DFT results

compound	space group	theory	bulk modulus [GPa]
Al4CoY	Pmma, No. 51	r2SCAN	104